formula & space group & system & functional & remark & result \\
\hline
Sr2CaO3 & Fddd & substitutional Sb impurity at the Ca site, 1/4 substitution & r²SCAN & doubtful: two programs disagree under PBEsol & substitution energy 6.73 eV \\
ZrNi4P2 & P42/mnm & - & HSE06 & doubtful: the average over energy may be far from the value at the Fermi level itself, and can even change the other way & density of states within about 0.4 eV of the Fermi level 0.486 states/eV per atom \\
Ba2InGa3Ge4 & P-4m2 & neutral In-on-Ge antisite (site 3 of 3), pure-element reservoirs, 30-atom supercell & TM & doubtful: it includes the strain energy of another functional's geometry & formation energy -0.08 eV \\
Hf2V3Rh & R-3m & neutral Hf-on-V antisite, 24-atom cell & r²SCAN & - & mean outward shift of the defect site's first shell of neighbours 0.081 Å; largest shift of a host atom 0.101 Å \\
Ti2NbPt3 & Imma & (001)-oriented surface, 11.8 Å slab & PBEsol & - & surface energy 2.61 J/m² \\
Ni6Zn2C & Fm-3m & - & PET-OMat-S (machine-learned potential) & - & lowest optical phonon at the zone centre (negative if imaginary) 104.1 cm⁻¹ \\
WMoS2Se2 & Pmm2 & F substituting for S (next to 1 Mo and 2 W), 1 in 8 & MS-PBEl & doubtful: it includes the strain energy of another functional's geometry & substitution energy -0.09 eV \\
Au4InSn2 & Pbam & substitutional Ag impurity at the Au site (next to 2 Au, 2 In and 3 Sn), 1/16 substitution & r2SCAN+D3(BJ) & doubtful & density of states within about 0.4 eV of the Fermi level 0.295 states/eV per atom \\